Simulation summary

tetragonal V2Si (No. 139)
functional: rSCAN
formation energy: -0.46 eV/atom

orthorhombic V2Sn (No. 63)
functional: r2SCAN+D3(BJ)-ATM
remark: doubtful: the cells may differ in a second way, such as a distortion that only some of them made, so their differences needn't come from the stated change
formation energy: -0.05 eV/atom

rhombohedral LaMgGeI (No. 166)
functional: rev-vdW-DF2
formation energy: -1.10 eV/atom

WMo4Si3 (I4/mcm)
functional: r²SCAN
formation energy: -0.35 eV/atom

tetragonal Ni3Sn2Sb (No. 123)
functional: HSE06
remark: doubtful: it includes the strain energy of another functional's geometry
formation energy: 0.00 eV/atom

cubic Ag3PO4 (No. 215)
functional: GGA-PBEsol
formation energy: -1.06 eV/atom
measured: Ag3PO4 (cubic, P-43n): formation enthalpy -990 kJ/mol (298 K)

hexagonal Sc3RuIr2Ga3 (No. 189)
functional: MS-B86bl
remark: doubtful: it includes the strain energy of another functional's geometry
formation energy: -0.77 eV/atom

rhombohedral Mn3NiS6 (No. 148)
functional: PET-OMat-S (machine-learned potential)
formation energy: -0.56 eV/atom

hexagonal Ba6AlSnSb (No. 174)
functional: HSE06
remark: doubtful: it includes the strain energy of another functional's geometry
formation energy: -0.62 eV/atom

monoclinic Cs2Cu2HfSe4 (No. 5)
functional: r²SCAN
formation energy: -1.04 eV/atom

monoclinic Ba2Sr2TiGeS8 (No. 6)
functional: HSE06
formation energy: -1.79 eV/atom

NiAs-type CrTe (P63/mmc)
functional: MACE-MPA-0 (machine-learned potential)
formation energy: -0.06 eV/atom

hexagonal CaScAu (No. 189)
functional: HSE06
formation energy: -0.34 eV/atom

InB3P3As (Cm)
functional: vdW-DF-C09
remark: doubtful: it includes the strain energy of another functional's geometry
formation energy: 0.09 eV/atom

rhombohedral Sn5C4O (No. 166)
functional: r²SCAN
formation energy: 0.80 eV/atom

La6FeCoC8 (P-1)
functional: GGA-PBEsol
formation energy: -0.24 eV/atom

triclinic Li2C2N2SeS (No. 1), P1 order with 67% unlike pairs
functional: r2SCAN+SOC
remark: doubtful: it includes the strain energy of another functional's geometry
formation energy: -0.39 eV/atom

cubic SnSiC4P8 (No. 215)
functional: PET-OMat-S (machine-learned potential)
formation energy: 1.29 eV/atom

cubic BaPtZn3 (No. 221)
functional: GGA-PBEsol
formation energy: -0.40 eV/atom

rhombohedral Sc4AuAg2Cd (No. 166)
functional: LDA
remark: doubtful: it includes the strain energy of another functional's geometry
formation energy: -0.44 eV/atom

MgHg3Se3Te (Amm2)
functional: PET-OMat-S (machine-learned potential)
formation energy: -0.42 eV/atom

orthorhombic GePb5C5Sn (No. 25)
functional: r²SCAN
formation energy: 1.14 eV/atom

KTlZn2P2 (P-3m1)
functional: HSE06
remark: doubtful: it includes the strain energy of another functional's geometry
formation energy: -0.30 eV/atom

triclinic MgY2Zn2Cd2 (No. 2), P-1 order with 43% unlike pairs
functional: r2SCAN+SOC
remark: doubtful: it includes the strain energy of another functional's geometry
formation energy: -0.32 eV/atom